First-principles data

With RPBE//rev-vdW-DF2, we obtain for NH3* → NH2* + H* on Cp-precovered Ru(0001) (1.9 Cp/nm²) (A = 1.59 nm²) (remark: any barrier to entering the layer is left out) an energy of the activated complex relative to the reactant in the gas phase of 0.95 eV.
Calculations on the reaction Mo(CH2CHCH2)Cp(CO)2* → MoCp(CO)2* + CH2CHCH2* on Mo(110) precovered with 1.7 CH2CHCH2 per nm² (A = 1.75 nm²) with rev-vdW-DF2 (remark: this method missed its lab check on clean surfaces' barriers) yield an energy of the activated complex relative to the reactant in the gas phase of -4.55 eV.
With RPBE//rev-vdW-DF2, we obtain for the reaction SiH2Cl2* → SiH2Cl* + Cl* on Rh(111) (remark: it probably has a faster way to split; only an estimate, as no saddle converged; a reactant or product has no intact minimum) an energy of the activated complex relative to the reactant in the gas phase of 0.41 eV.
With RPBE//rev-vdW-DF2, we obtain for the splitting of adsorbed SiCl2I2 into adsorbed SiCl2I and one iodine adatom on the silicon-terminated (10-11) plane of hexagonal MoSi2 (remark: the surface itself rearranges) an energy of the activated complex relative to the reactant in the gas phase of 1.09 eV.
With RPBE//rev-vdW-DF2, we obtain for O2* → 2 O* on acac-precovered Ir(111) (1.9 acac/nm²) (1.61 nm² cell, acac: acetylacetonate) (remark: the barrier may be too high, as the path starts above the reactants' lowest state; any barrier to entering the layer is left out; the top lies below the separated reactants or products) an energy of the activated complex relative to the reactant in the gas phase of -0.92 eV.